According to DFT (r2SCAN), the (11-20) surface of PtGaAl (space group R-3m) has a surface energy of 1.3 J/m2.
Experiment gives SrB4O7 (orthorhombic, Pmn21) a density of 4.01 g/cm³ (single crystal). According to hybrid DFT (HSE06), SrB<sub>4</sub>O<sub>7</sub> (space group P4<sub>1</sub>2<sub>1</sub>2, tetragonal) has a calculated least direct gap of 9.48 eV, a density of 4.02 g/cm³ and an energy above competing phases of 8 meV/atom.
At the the RPA on two polymorphs level, moganite-type AlPO<sub>4</sub> shows a correction by the RPA to the energy above the start of 0.0 meV per atom, an energy above the start by the RPA of 0.0 meV per atom and a lowering by the RPA of the energy above the start of 0.0 meV per atom.
According to DFT (r2SCAN), praseodymium zinc manganese nitride (PrZn<sub>3</sub>MnN<sub>4</sub>) (space group P2<sub>1</sub>/m, monoclinic) has an energy of formation of -0.5 eV/atom.